First-principles data

| formula | symmetry | theory | mean distance from Te to its 9 nearest neighbours [Å] |
|---|---|---|---|
| Cs2K2TeSe | Imma | DFT-r2SCAN | 3.744 |